Computed values

Cl6Na2Th (space group P-31m); HSE06+D3(BJ); second-order elastic constant C33 20.89 GPa; second-order elastic constant C44 4.97 GPa; highest zone-center phonon frequency of the computed cell 298.1 cm-1; VRH Poisson's ratio 0.285